Calculated properties

r²SCAN+rVV10 predicts that the reaction Te-O + HF → Te-F + H-O of one molecule with one Te-O bond in TeO2 with an amorphous structure (before reaction, molecule adjacent to a single bond of length 1.89 Å selected for low TS energy, target Te bound to 4 O, departing O bound to 2 Te with a bond angle of 107°) (remark: a learned potential made the glass) has a Bader charge on Te at the site of attack of 2.36 e, a Bader charge on the leaving O atom of -1.13 e, a Bader charge of the fluorine from the molecule of -0.80 e and a partial charge (Bader) on the transferred H of 0.69 e.